Simulation summary

r2SCAN with HSE06 band edges gives Li on Al's site in YAl3N4 (Cm) (an ordered alloy, on the 2a site with 4 N neighbours at a mean 1.95 Å) (remark: the host's gap may be too narrow) a (2-/0) transition level above the valence band of 1.71 eV and a (2-/0) transition level below the conduction band of 2.00 eV.